formula	case	theory	strain energy [meV/atom]	average in-plane stress (tensile positive) [GPa]
AlB2-type B$_2$Nb	under biaxial strain of +1% in the (11$\bar{2}$0) plane	CHGNet 0.3.0 (machine-learned potential)	1.343	2.268